DFT results

Compound; Space group; Method; Occupation n_4d per Nb atom; Band center ε_4d − E_VBM of occupied Nb states [eV]; Occupation n_2p per O atom; Band center ε_2p − E_VBM of occupied O states [eV]
cubic calcium pyroniobate; #227; DFT-r2SCAN; 2.5; -5.10; 5.0; -3.21